Crystal, Symmetry, Case, Theory, Result
Al4 Ni5 Ti1, P4/mmm, fixed ScNi₅Al₄ cell, HISS+SOC, density of states within about 0.2 eV of the Fermi level 0.359 states/eV per atom
ordered HfZrCo₂Zn₀.₅Cd₀.₅, C2, -, r2SCAN, volume 16.0 Å³ per atom